First-principles data

Task: estimate the HISS result for a (110) film of BaSrIn (about 14 Å thick, with Ca for the outermost Ba).
Answer: average DOS within approximately ±0.2 eV of the Fermi level 1.114 states/eV per atom

Q: What does PET-OMAD-S (machine-learned potential) give for Rb₂AgCl₇ (010) in C2/m (13.7 Å thick layer)?
A: The surface energy per unit area is 0.1 J m-2.

Task: estimate the r²SCAN result for YbCu₄Al₈ in Immm (remark: doubtful).
Answer: average DOS within approximately ±0.4 eV of the Fermi level 0.496 states/eV per atom

Q: What does r²SCAN+SOC give for SrPdAuSn₂ (100) in P4/nmm (7.0 Å thick layer)?
A: The calculated energy band gap is 0.0 eV.

Task: estimate the PBEsol result for neutral P on the Ni site in Nb₄NiP in P4/mcc (24-atom simulation cell, with respect to the elemental phases).
Answer: E_f -2.3 eV

Task: estimate the WC result for InSbTe₂ (101̄0) in R3̄m (6.4 Å thick layer) (remark: doubtful: the gap is so narrow that the bands may be crossed or inverted).
Answer: calculated smallest direct gap 0.196 eV

Q: What does r²SCAN+SOC give for LaRuPdSi2 in I-4m2?
A: The average DOS within approximately ±0.2 eV of the Fermi level is 0.492 states/eV per atom.

Q: What does optB88-vdW give for SrAuAg in Pnma (remark: doubtful: it includes the strain energy of another functional's geometry)?
A: The E_f is -0.6 eV per atom.

Task: estimate the r²SCAN result for a slab model of the (010) surface of Hf₂Co₂Zn (ca. 10 Å thick, in the ordered crystal's own setting).
Answer: average DOS within approximately ±0.2 eV of the Fermi level 0.755 states/eV per atom

Q: What does HSE06 give for Sb on the Cu site in stannite-type Cu₂CdSiTe₄ (1 out of 8)?
A: The calculated largest gap near EF is 0.835 eV and the calculated HOMO-LUMO energy gap ΔEHL is 0.835 eV.

Q: What does HSE06 give for S on the F site in MgTl₂MnF₆ in Fm3̄m (1 out of 18) (remark: doubtful)?
A: The calculated largest gap near EF is 1.348 eV and the cell spin magnetic moment is 16 μB.

Task: estimate the r²SCAN result for a neutral Pt vacancy (12-fold site) in Pt₅CuP in P4/mmm (28 atoms/cell).
Answer: mean outward relaxation of the nearest neighbours around the defect -0.040 angstrom and largest displacement of a host atom 0.055 angstrom

Task: estimate the HSE06 result for Mg on the Ir site (site 1 of 2) in FeIr₃ in P4/mmm (1 out of 24).
Answer: average DOS within approximately ±0.4 eV of the Fermi level 0.670 states/eV per atom, cell spin magnetic moment 0.000 μB and highest spin moment of any atom 3.646 μB

Q: What does BEEF-vdW give for Sr₃Cu₂Ga₇ (100) in C2/m (9.1 Å thick layer)?
A: The WF is 3.3 eV.

Q: What does HISS give for BaHfS3 in Cmcm?
A: The calculated smallest direct gap is 1.580 eV.

Q: What does PBEsol give for Sc₄Rh₂AuCu (101̄0) in R3̄m (6.6 Å thick layer)?
A: The surface energy per unit area is 1.6 J m-2.

Task: estimate the PBEsol result for La5Pd2Ga in Fmmm.
Answer: average DOS within approximately ±0.4 eV of the Fermi level 1.151 states/eV per atom

Task: estimate the HSE06 result for ZrVGe (001) in I4/mmm (7.2 Å thick layer).
Answer: calculated energy band gap 0.0 eV

Task: estimate the PBEsol result for TaNbW₆ (010) in Imm2 (4.5 Å thick layer).
Answer: average DOS within approximately ±0.2 eV of the Fermi level 1.149 states/eV per atom

Q: What does PBEsol give for a slab model of the (010) surface of Al₂BAs₃ (≈11-Å-thick layer with the outermost As substituted by Sb, indices in the ordered crystal's lattice basis)?
A: The average DOS within approximately ±0.2 eV of the Fermi level is 0.186 states/eV per atom.

Task: estimate the SCAN+rVV10 result for a slab model of the (010) surface of LaPTe (ca. 8 Å thick, in the ordered crystal's own setting).
Answer: CBM depth below vacuum 4.3 eV

Task: estimate the HSE06 result for Ta on the vanadium site in TiAl3-type VPd₃ (1 out of 8).
Answer: average DOS within approximately ±0.4 eV of the Fermi level 0.435 states/eV per atom, spin polarization near the Fermi level 6.21 % and highest spin moment of any atom 2.148 μB

Q: What does PET-OMAD-S+D3(BJ) (machine-learned potential) give for Sn on the Bi site in GeBiTe₃ in P3̄1m (1 out of 6)?
A: The ΔE_sub is 0.0 eV.

Q: What does HISS give for Ta substituting for W in WRh3 in P63/mmc (1 in 6)?
A: The average DOS within approximately ±0.4 eV of the Fermi level is 0.479 states/eV per atom.

Task: estimate the PET-OMAD-S (machine-learned potential) result for Bi substituting for Sn in La3Y2Sn3 in P63/mcm (1 in 12).
Answer: ΔE_sub -0.1 eV

Q: What does r²SCAN+rVV10 give for the (110) surface of V5Cr3 in P4/mmm (8.2 Å film)?
A: The WF is 4.9 eV.

Task: estimate the PBEsol result for Cd₂SeTe (100) in P4/nmm (6.3 Å thick layer).
Answer: surface energy per unit area 0.6 J m-2

Q: What does PBEsol give for a neutral Cl vacancy (next to 1 Cd and 2 Mg) in a sheet of MgCd₂Cl₆ (27 atoms/cell)?
A: The calculated largest gap near EF is 2.652 eV and the calculated HOMO-LUMO energy gap ΔEHL is 0.519 eV.

Q: What does MS0 give for As on the Se site (site 5 of 5) in Mg₃Cd₃Se₅Te in P3m1 (1 out of 20) (remark: doubtful: it includes the strain energy of another functional's geometry)?
A: The ΔE_sub is 2.9 eV.

Task: estimate the WC result for TiVNi₂Si₂Ge₂ in Fmmm.
Answer: average DOS within approximately ±0.4 eV of the Fermi level 0.635 states/eV per atom

Task: estimate the PBEsol result for In₃P₂As (100) in Pmn2₁ (10.5 Å thick layer).
Answer: valence band maximum below the vacuum level 5.1 eV

Q: What does HSE06 give for Sb₃AsAg₄Se₈ in R3̄m (remark: doubtful: it includes the strain energy of another functional's geometry)?
A: The E_f is -0.2 eV per atom.